Calculated properties

With HSE06 (relaxed in HSE06) + transition-state theory with r²SCAN prefactors, we obtain for an O vacancy occupied by a single H atom in amorphous In-Ga-Mg-O (In:Ga:Mg = 1:1:1) (avg. over sites) (remark: a learned potential made the glass; not checked against measurements) a log10 hopping rate [s⁻¹], metal-bound H to OH, lowest-Ea hop, charge state +1, 100 °C of -0.6, a log10 hopping rate [s⁻¹], metal-bound H to OH, lowest-Ea hop, charge state +1, 250 °C of 3.3 and a log10 hopping rate [s⁻¹], metal-bound H to OH, lowest-Ea hop, charge state +1, 400 °C of 5.6.